crystal & system & method & remark & quadrupole coupling C_Q of ¹⁷O [MHz] \\
\hline
low-density a-InGaZnO$_4$ model with ρ = 5.24 g·cm⁻³ & O atom (bonded to 3 In and 1 Zn; 2.60 Å from the defect) at interstitial H (charge -1; as H on metal; nearest metals Zn at 1.8 Å, In at 1.9 Å, In at 2.8 Å, Ga at 2.8 Å and In at 3.1 Å) & LAK on r2SCAN geometries & such values missed their lab check; a learned potential made the glass; usually not the lowest form at this charge & 2.93 \\